DFT results

Fe2PCl (P4mm), two-dimensional structure, 3 monolayers
functional: rev-vdW-DF2
net magnetization: 1.07 μB/atom

InGa3As4 (P-43m)
functional: DFT (r2SCAN)
V/N: 24.1 Å3/atom

FeCo3Pd2 intermetallic (P3m1)
functional: PET-OMat-S (machine-learned potential)
formation energy per atom: 0.06 eV atom⁻¹

CdCr2Se4 (cadmium chromium selenide) (I4_1/amd)
functional: DFT (PBEsol)
lattice constant a: 7.559 Å
lattice parameter c: 10.68 Å

MgCuO2 (magnesium copper oxide) (Amm2)
functional: DFT (r2SCAN)
formation energy per atom: -1.76 eV atom⁻¹

Si2GeN4 (010) surface (P2_1/m), thickness t = 5.9 Å
functional: DFT (PBEsol)
ionization potential: 6.23 eV

Al6P2AsSb3 (Pmm2)
functional: DFT (PBEsol)
lattice constant a: 4.139 Å
b-axis lattice constant: 4.139 Å
lattice parameter c: 17.46 Å

AlN (aluminum nitride), S_N center, 1/24 substitution
functional: DFT-LDA
computed largest energy gap near the Fermi level: 3.815 eV
computed ε(lowest unoccupied) − ε(highest occupied): 0.000 eV
observed: undoped AlN (adamantine, P63mc): band gap = 6.2 eV (300 K)

Bi3Sb3Se2STe6, two-dimensional structure
functional: PET-OMat-S (machine-learned potential)
remark: doubtful: the cell and its end members may not have kept one structure
mixing enthalpy ΔH_mix with respect to BiSbSeTe2 and BiSbSTe2 in the same 2D structure: -0.198 meV/atom

NbWSe3Te (P3m1), Sb_Se center (site 2 of 3), 1/12 substitution
functional: DFT-LDA
remark: doubtful: the average over energy may be far from the value at the Fermi level itself, and can even change the other way
density of states N(E) averaged over approximately EF ± 0.4 eV: 0.468 states/eV per atom

CsNaH2O2 (Pm)
functional: DFT (PBE)
lattice constant a: 4.677 Å
b-axis lattice constant: 4.223 Å
lattice parameter c: 6.447 Å

alpha-quartz silica (0001) surface, thickness t = 9.1 Å
functional: DFT (r2SCAN)
surface energy: 2.59 J/m^2
observed: SiO2 (quartz, P3121): mean surface energy = 0.78 J/m² (powder)

In2WO6 (indium tungsten oxide) (P4_2/mnm)
functional: DFT (PBEsol)
computed Eg (direct): 1.376 eV

TiSSe, As substituting for S in a sheet, 8.33% As
functional: DFT (PBE)
vertical height h between the lowest and highest atoms: 3.181 Å
average of the 3 shortest interatomic distances from the doping site: 2.517 Å
ΔA_atom/A_atom: -0.109 %

IrCoCu2Al4 (Cmm2), neutral Co vacancy, 32-atom cell
functional: DFT (PBE)
mean outward relaxation of the nearest neighbours around the defect: 0.017 Å
greatest distance moved by any host atom: 0.095 Å

IrPtSi2 (P21/m), neutral Pt vacancy, 32-atom cell
functional: DFT (PBE)
density of states N(E) averaged over approximately EF ± 0.4 eV: 0.202 states/eV per atom

Ag (silver), (111) facet, thickness t = 7.2 Å
functional: WC
remark: doubtful
density of states N(E) averaged over approximately EF ± 0.2 eV: 0.310 states/eV per atom

Na4SiGeSO5 (Cm)
functional: DFT (PBE)
electron band mass: 0.45 mₑ

NbW intermetallic (Cmmm), (010) facet, thickness t = 6.7 Å
functional: DFT (PBEsol)
remark: doubtful: it includes the strain energy of another functional's geometry
surface energy: 3.03 J/m^2

AgAlSSe (010) surface (Cc), thickness t = 4.1 Å
functional: DFT-LDA
remark: doubtful: it includes the strain energy of another functional's geometry
surface energy: 0.47 J/m^2

Sr2TiSnO6 (I4/m), (100) surface, 5.6 Å film
functional: DFT (PBEsol)
ionization potential: 5.52 eV

SrCa2F6 (I4/mmm), (100) surface, 5.9 Å film
functional: DFT (PBEsol)
ionization potential: 6.39 eV

SnGe2Se3 (11-20) surface (P3m1), thickness t = 4.0 Å
functional: AM05
ionization potential: 4.75 eV

WSSe (P-6m2), neutral S vacancy (site 2 of 2), 48-atom cell
functional: r²SCAN+D3(BJ)
mean outward relaxation of the nearest neighbours around the defect: -0.041 Å
greatest distance moved by any host atom: 0.042 Å